DFT (r2SCAN) predicts that the C interstitial (C$_{i}$) in Pt$_{5}$Cu$_{3}$ (space group R-3m) (remark: in a cell of 16 atoms) has a binding energy of a single interstitial C atom of -2.21 eV and a relaxation volume Ω$_{rel}$ of an interstitial carbon atom of 9.5 Å3.